Crystal, Symmetry, Case, Method, Remark, net magnetization [μB/atom]
cerium fluorosulfide(001) surface, P4/nmm, t_film = 13.8 Å, r2SCAN, -, 0.33
Mn3Sr2As2O2(100) surface, I4/mmm, t_film = 7.8 Å, PBEsol, -, 0.96
Zn5Co6Hf, -, "thin film exposing the (010) face, t_film ≈ 12 Å, surface ∥ parent {110}_cubic, outermost Zn → Hg", r2SCAN, -, 0.60
Pt3NiV2Si6, Fmm2, -, optPBE-vdW, -, 0.13
PdMnS2(10-10) surface, R-3m, t_film = 3.6 Å, HSE06, -, 0.80
NiCoMn2, I-4m2, -, r2SCAN, doubtful: it relaxed to a cell whose proportions differ from the given one's by over 8%, 2.41
Ti2WO6(10-10) surface, P-31m, t_film = 17.2 Å, PBEsol, -, 0.05
GdNi4As2, P42/mnm, "(100) surface, 3.6 Å film", HSE06, -, 1.43